Simulation summary

Compound  System  Method  Remark  Result
amorphous InGaO_x (In/Ga = 1/2)  O atom (of a hydroxyl; neighbours Ga at 1.92 Å (which has 5 O), Ga at 2.04 Å (5 O); H at 0.973 Å; 0.97 Å from the defect) at interstitial H (charge +1; as a hydroxyl; nearest metals Ga at 2.4 Å, Ga at 2.4 Å, Ga at 2.7 Å, Ga at 2.8 Å and Ga at 3.0 Å), 1 eV line broadening, absolute energy scale set by the measured peak of ZnO  LAK with a full core hole on r2SCAN geometries  such values missed their lab check; a learned potential made the glass; includes a lasting rearrangement of the glass  onset of the O K-edge absorption (where the cross-section reaches 0.25 Mb) 534.04 eV; centroid of the O K-edge absorption (over 528 to 548 eV) 539.63 eV; peak energy of the O K-edge absorption (1st of 2 peaks) 536.6 eV; peak energy of the O K-edge absorption (2nd of 2 peaks) 540.6 eV
amorphous GaZnO_x (Ga/Zn = 2/1)  O atom (neighbours Ga at 1.83 Å (which has 4 O), Ga at 1.89 Å (4 O), Zn at 2.02 Å (4 O)), sample 1, generated by quenching, no defect introduced, smeared by 1 eV, energy axis anchored to the peak position measured for ZnO  r2SCAN with half a core hole  such values missed their lab check; a learned potential made the glass  onset of the O K-edge absorption (where the cross-section reaches 0.25 Mb) 532.59 eV; centroid of the O K-edge absorption (over 528 to 548 eV) 539.13 eV; peak energy of the O K-edge absorption (1st of 3 peaks) 534.5 eV; peak energy of the O K-edge absorption (2nd of 3 peaks) 542.3 eV; peak energy of the O K-edge absorption (3rd of 3 peaks) 546.9 eV
a-InGaZnO (In:Ga:Zn = 1:1:2)  O atom (neighbours Ga at 1.86 Å (which has 4 O), Zn at 1.94 Å (4 O), Zn at 2.01 Å (4 O), In at 2.32 Å (6 O)), sample 7, generated by quenching, no defect introduced, smeared by 1 eV, energy axis anchored to the peak position measured for ZnO  r2SCAN with half a core hole  such values missed their lab check; a learned potential made the glass  onset of the O K-edge absorption (where the cross-section reaches 0.25 Mb) 532.76 eV; centroid of the O K-edge absorption (over 528 to 548 eV) 538.86 eV; peak energy of the O K-edge absorption (1st of 2 peaks) 534.9 eV; peak energy of the O K-edge absorption (2nd of 2 peaks) 538.0 eV
amorphous In-Ga-Zn oxide (In:Ga:Zn = 1:4:1)  O atom (neighbours Ga at 1.92 Å (which has 6 O), Ga at 2.04 Å (5 O), In at 2.12 Å (6 O), In at 2.28 Å (6 O)), defect-free, quenched sample 8, 1 eV broadening, energy scale calibrated to ZnO's measured peak  r2SCAN with a full core hole  such values missed their lab check; a learned potential made the glass  onset of the O K-edge absorption (where the cross-section reaches 0.25 Mb) 532.60 eV; centroid of the O K-edge absorption (over 528 to 548 eV) 538.79 eV; peak energy of the O K-edge absorption (1st of 3 peaks) 534.3 eV; peak energy of the O K-edge absorption (2nd of 3 peaks) 538.5 eV; peak energy of the O K-edge absorption (3rd of 3 peaks) 540.4 eV
amorphous InZnO_x (In/Zn = 5/1)  O atom (neighbours In at 2.17 Å (which has 6 O), In at 2.19 Å (5 O), In at 2.25 Å (5 O), In at 2.41 Å (6 O); 1.79 Å from the defect) at an O vacancy (charge +2; the missing O was bonded to 4 In; nearest metals In at 2.1 Å, In at 2.2 Å, In at 2.3 Å, In at 2.3 Å and In at 3.4 Å), 1 eV line broadening, absolute energy scale set by the measured peak of ZnO  r2SCAN with a full core hole  such values missed their lab check; a learned potential made the glass; includes a lasting rearrangement of the glass  onset of the O K-edge absorption (where the cross-section reaches 0.25 Mb) 531.32 eV; centroid of the O K-edge absorption (over 528 to 548 eV) 537.69 eV; peak energy of the O K-edge absorption (1st of 2 peaks) 533.0 eV; peak energy of the O K-edge absorption (2nd of 2 peaks) 537.1 eV
melt-quenched amorphous InGaZnO4 (quench rate 3 K/ps)  O atom (neighbours Ga at 1.79 Å (which has 4 O), In at 2.08 Å (6 O), In at 2.19 Å (6 O)), sample 7, generated by quenching, no defect introduced, smeared by 1 eV, energy axis anchored to the peak position measured for ZnO  r2SCAN with half a core hole  such values missed their lab check; a learned potential made the glass  onset of the O K-edge absorption (where the cross-section reaches 0.25 Mb) 531.89 eV; centroid of the O K-edge absorption (over 528 to 548 eV) 539.04 eV; peak energy of the O K-edge absorption (1st of 4 peaks) 533.5 eV; peak energy of the O K-edge absorption (2nd of 4 peaks) 535.5 eV; peak energy of the O K-edge absorption (3rd of 4 peaks) 537.6 eV; peak energy of the O K-edge absorption (4th of 4 peaks) 539.6 eV
amorphous GaZnO_x (Ga/Zn = 1/2)  O atom (neighbours Ga at 1.87 Å (which has 4 O), Zn at 2.01 Å (4 O), Zn at 2.06 Å (4 O), Zn at 2.12 Å (5 O)), sample 4, generated by quenching, no defect introduced, smeared by 1 eV, energy axis anchored to the peak position measured for ZnO  r2SCAN with half a core hole  such values missed their lab check; a learned potential made the glass  onset of the O K-edge absorption (where the cross-section reaches 0.25 Mb) 532.16 eV; centroid of the O K-edge absorption (over 528 to 548 eV) 538.93 eV; peak energy of the O K-edge absorption (1st of 3 peaks) 534.5 eV; peak energy of the O K-edge absorption (2nd of 3 peaks) 539.3 eV; peak energy of the O K-edge absorption (3rd of 3 peaks) 541.9 eV
a-InGaZnO (In:Ga:Zn = 2:2:1)  O atom (neighbours Ga at 1.86 Å (which has 4 O), Ga at 1.90 Å (5 O), In at 2.14 Å (6 O)), sample 6, generated by quenching, no defect introduced, smeared by 1 eV, energy axis anchored to the peak position measured for ZnO  r2SCAN with a full core hole  such values missed their lab check; a learned potential made the glass  onset of the O K-edge absorption (where the cross-section reaches 0.25 Mb) 532.34 eV; centroid of the O K-edge absorption (over 528 to 548 eV) 538.81 eV; peak energy of the O K-edge absorption (1st of 3 peaks) 534.2 eV; peak energy of the O K-edge absorption (2nd of 3 peaks) 537.5 eV; peak energy of the O K-edge absorption (3rd of 3 peaks) 545.4 eV
amorphous InGaO_x (In/Ga = 3/1)  O atom (neighbours In at 2.05 Å (which has 5 O), In at 2.08 Å (5 O), In at 2.12 Å (6 O)), sample 5, generated by quenching, no defect introduced, smeared by 1 eV, energy axis anchored to the peak position measured for ZnO  r2SCAN with a full core hole  such values missed their lab check; a learned potential made the glass  onset of the O K-edge absorption (where the cross-section reaches 0.25 Mb) 531.61 eV; centroid of the O K-edge absorption (over 528 to 548 eV) 538.32 eV; peak energy of the O K-edge absorption (1st of 4 peaks) 533.6 eV; peak energy of the O K-edge absorption (2nd of 4 peaks) 536.2 eV; peak energy of the O K-edge absorption (3rd of 4 peaks) 540.6 eV; peak energy of the O K-edge absorption (4th of 4 peaks) 543.4 eV
amorphous InZnO_x (In/Zn = 2/1)  O atom (neighbours In at 2.08 Å (which has 6 O), In at 2.10 Å (5 O), In at 2.14 Å (5 O); 2.88 Å from the defect) at an O vacancy (charge 0; the missing O was bonded to 3 In; nearest metals In at 1.6 Å, In at 2.0 Å, In at 2.3 Å, In at 3.6 Å and In at 3.6 Å), 1 eV line broadening, absolute energy scale set by the measured peak of ZnO  r2SCAN with a full core hole  such values missed their lab check; a learned potential made the glass; it may ionize in a larger cell  onset of the O K-edge absorption (where the cross-section reaches 0.25 Mb) 530.90 eV; centroid of the O K-edge absorption (over 528 to 548 eV) 538.14 eV; peak energy of the O K-edge absorption (1st of 4 peaks) 532.4 eV; peak energy of the O K-edge absorption (2nd of 4 peaks) 536.2 eV; peak energy of the O K-edge absorption (3rd of 4 peaks) 539.1 eV; peak energy of the O K-edge absorption (4th of 4 peaks) 542.4 eV
amorphous GaZnO_x (Ga/Zn = 1/5)  O atom (neighbours Zn at 1.95 Å (which has 3 O), Zn at 1.97 Å (4 O), Zn at 2.02 Å (4 O), Zn at 2.02 Å (4 O); 2.99 Å from the defect) at an O vacancy (charge 0; the missing O was bonded to 2 Ga and 1 Zn; nearest metals Ga at 1.5 Å, Ga at 1.5 Å, Zn at 2.1 Å, Zn at 3.0 Å and Zn at 3.4 Å), 1 eV line broadening, absolute energy scale set by the measured peak of ZnO  r2SCAN with a full core hole  such values missed their lab check; a learned potential made the glass  onset of the O K-edge absorption (where the cross-section reaches 0.25 Mb) 531.88 eV; centroid of the O K-edge absorption (over 528 to 548 eV) 538.79 eV; peak energy of the O K-edge absorption (1st of 3 peaks) 534.7 eV; peak energy of the O K-edge absorption (2nd of 3 peaks) 537.2 eV; peak energy of the O K-edge absorption (3rd of 3 peaks) 543.2 eV
a-InGaZnO (In:Ga:Zn = 2:3:1)  O atom (neighbours Ga at 1.85 Å (which has 4 O), Ga at 1.95 Å (5 O), Ga at 1.96 Å (4 O)), sample 3, generated by quenching, no defect introduced, smeared by 1 eV, energy axis anchored to the peak position measured for ZnO  r2SCAN with half a core hole  such values missed their lab check; a learned potential made the glass  onset of the O K-edge absorption (where the cross-section reaches 0.25 Mb) 532.39 eV; centroid of the O K-edge absorption (over 528 to 548 eV) 539.32 eV; peak energy of the O K-edge absorption (1st of 4 peaks) 534.8 eV; peak energy of the O K-edge absorption (2nd of 4 peaks) 538.4 eV; peak energy of the O K-edge absorption (3rd of 4 peaks) 541.7 eV; peak energy of the O K-edge absorption (4th of 4 peaks) 546.8 eV